Simulation summary

Formula & Symmetry & Functional & Remark & Mixing enthalpy with respect to Pmmm TaNb3O8 and Pmmm TaTi3O8 [meV atom⁻¹] \\
\hline
ordered Ta0.5Nb0.5TiO4 & Pmmm, no. 47 & MACE-MPA-0 (machine-learned potential) & doubtful: the cell and its end members may not have kept one structure & -0.394 \\